DFT results

We ran rVV10 on a W_{Co} center in CoTi [Pm-3m] (on 1 of 16 sublattice sites) (remark: doubtful) and found that its cell spin magnetic moment is 10.96 μB. When a Cu_{i}× center in OSY [Cmce] (calculated in a cell of 36 atoms) is calculated with DFT (r2SCAN) (remark: doubtful), the cell spin magnetic moment is 0.333 μB and the maximum spin magnetic moment on a single atom is 0.093 μB. When a V_{Ge}× center (site 3 of 9) in Ge9Sn7 [P3m1] (calculated in a cell of 48 atoms) is calculated with DFT (r2SCAN) (remark: doubtful: the moment doesn't fit the electron count, so bands are partly filled on this k-mesh), the cell spin magnetic moment is 0.667 μB and the maximum spin magnetic moment on a single atom is 0.085 μB. We ran hybrid DFT (HSE06) on a Co_{Ag}× center in AgCo4Nb [F-43m] (calculated in a cell of 24 atoms) and found that its cell spin magnetic moment is 26.38 μB and its maximum spin magnetic moment on a single atom is 2.105 μB. When a Pt_{W} center in O4SrW [C2/c] (on 1 of 4 sublattice sites) is calculated with AM05+U (remark: doubtful: the moment doesn't fit the electron count, so bands are partly filled on this k-mesh), the cell spin magnetic moment is 1.875 μB and the maximum spin magnetic moment on a single atom is 0.600 μB. When Pb substituting for In (site 1 of 2) in In4Al3N7 [I-4m2] (25% Pb) is calculated with DFT (r2SCAN) (remark: doubtful), the cell spin magnetic moment is 0.359 μB and the maximum spin magnetic moment on a single atom is 0.136 μB. We ran DFT (PBEsol) on a Ni_{Mg} center (site 1 of 2) in clinopyroxene GeMgO3 (on 1 of 8 sublattice sites) and found that its cell spin magnetic moment is 2 μB and its maximum spin magnetic moment on a single atom is 1.574 μB. We ran DFT (PBEsol) on an O_{i}× center in CuO3Y [Pnma] (calculated in a cell of 40 atoms) (remark: doubtful: the moment doesn't fit the electron count, so bands are partly filled on this k-mesh) and found that its cell spin magnetic moment is 0.540 μB and its maximum spin magnetic moment on a single atom is 0.196 μB. We ran DFT (LDA) on a V_{In}× center (site 2 of 3) in Al4AsIn3P6 [Cm] (calculated in a cell of 42 atoms) (remark: doubtful: the moment doesn't fit the electron count, so bands are partly filled on this k-mesh) and found that its cell spin magnetic moment is 1.169 μB and its maximum spin magnetic moment on a single atom is 0.456 μB. We ran LAK on a Re_{Si} center in O2Si [P6_322] (25% Re substitution) and found that its cell spin magnetic moment is 1 μB. We ran DFT (PBEsol) on a Cu_{i}× center in BaCoCuF6 [C2] (calculated in a cell of 27 atoms) and found that its cell spin magnetic moment is 11 μB and its maximum spin magnetic moment on a single atom is 2.681 μB. When a F_{O} center (site 3 of 7) in K2Mo2O7 [P-1] (on 1 of 28 sublattice sites) is calculated with DFT (LDA), the cell spin magnetic moment is 1 μB and the maximum spin magnetic moment on a single atom is 0.871 μB.